{"compound": "Pb4Ga4GeS12", "space_group": "P-42_1c, No. 114", "system": "biaxially strained by +3.6% in the (001) plane, cell otherwise fixed", "method": "r²SCAN+rVV10", "energy relative to the unstrained cell [meV/atom]": 15.07, "mean in-plane stress, positive in tension [GPa]": 2.561}
{"compound": "Ru2CoNiSi4", "space_group": "Cmmm", "system": "+0.5% biaxial strain in the (010) plane", "method": "SevenNet-0 (machine-learned potential)", "energy relative to the unstrained cell [meV/atom]": 0.466, "mean in-plane stress, positive in tension [GPa]": 1.264}
{"compound": "NiAs-type AlAs", "space_group": "P6_3/mmc, No. 194", "system": "ε_biax = -2% in the (0001) plane", "method": "GGA-PBEsol", "remark": "doubtful", "energy relative to the unstrained cell [meV/atom]": 6.574}
{"compound": "Fe2Co2Pd3", "space_group": "R3m, No. 160", "system": "biaxially strained by +2.4% in the (0001) plane, cell otherwise fixed", "method": "MACE-MPA-0 (machine-learned potential)", "energy relative to the unstrained cell [meV/atom]": 15.20, "mean in-plane stress, positive in tension [GPa]": 7.027}
{"compound": "Ga2Te5", "space_group": "I4/m, No. 87", "system": "+1.12% [001]/[100] shear strain", "method": "PET-OMat-S (machine-learned potential)", "energy relative to the unstrained cell [meV/atom]": 0.215, "shear stress [GPa]": 0.180}
{"compound": "Y2NiAl4Ge2", "space_group": "I4/mmm, No. 139", "system": "biaxially strained by -3.6% in the (110) plane, cell otherwise fixed", "method": "GGA-PBEsol", "energy relative to the unstrained cell [meV/atom]": 40.94, "mean in-plane stress, positive in tension [GPa]": -10.98}
{"compound": "body-centered cubic Ag", "system": "ε_[001] = +3.6%, uniaxial", "method": "DFT-LDA", "remark": "doubtful", "energy relative to the unstrained cell [meV/atom]": -4.684}
{"compound": "VPd7", "space_group": "I4/mmm, No. 139", "system": "ε_biax = +2% in the (110) plane", "method": "PET-MAD-S 1.6 (machine-learned potential)", "energy relative to the unstrained cell [meV/atom]": 10.64, "mean in-plane stress, positive in tension [GPa]": 5.644}
{"compound": "HfWO5", "space_group": "Pm, No. 6", "system": "ε_biax = +1% in the (001) plane", "method": "r²SCAN", "energy relative to the unstrained cell [meV/atom]": 3.044, "mean in-plane stress, positive in tension [GPa]": 4.103}
{"compound": "MgAg2SiTe4", "space_group": "I-42m, No. 121", "system": "ε_[110] = -1.5%, uniaxial", "method": "PET-OMAD-S (machine-learned potential)", "energy relative to the unstrained cell [meV/atom]": 0.878, "uniaxial stress, positive in tension [GPa]": -0.575}
{"compound": "stannite-type Cu2HgSnSe4", "system": "ε_biax = -1.2% in the (001) plane", "method": "r²SCAN", "energy relative to the unstrained cell [meV/atom]": 1.445, "mean in-plane stress, positive in tension [GPa]": -0.727}
{"compound": "Rb2MgCdF6", "space_group": "Fm-3m, No. 225", "system": "biaxially strained by +2% in the (001) plane, cell otherwise fixed", "method": "SevenNet-l3i5+D3(BJ) (machine-learned potential)", "energy relative to the unstrained cell [meV/atom]": 5.714, "mean in-plane stress, positive in tension [GPa]": 2.776}
{"compound": "PbSiGe6", "space_group": "I-4, No. 82", "system": "biaxially strained by -2.25% in the (110) plane, cell otherwise fixed", "method": "PET-MAD-S 1.6 (machine-learned potential)", "energy relative to the unstrained cell [meV/atom]": 11.50, "mean in-plane stress, positive in tension [GPa]": -3.509}
{"compound": "CsCrTe2", "space_group": "R3m, No. 160", "system": "biaxially strained by +1% in the (0001) plane, cell otherwise fixed", "method": "MACE-MPA-0 (machine-learned potential)", "energy relative to the unstrained cell [meV/atom]": 1.520, "mean in-plane stress, positive in tension [GPa]": 0.704}
{"compound": "Sr3BiO6", "space_group": "R-3, No. 148", "system": "ε_[0001] = +1%, uniaxial", "method": "r²SCAN", "energy relative to the unstrained cell [meV/atom]": 0.350, "uniaxial stress, positive in tension [GPa]": 0.905}
{"compound": "BaSr3Pt4Te4", "space_group": "C2/m, No. 12", "system": "ε_[010] = +1%, uniaxial", "method": "r²SCAN+D3(BJ)-ATM", "energy relative to the unstrained cell [meV/atom]": 0.677, "uniaxial stress, positive in tension [GPa]": 0.874}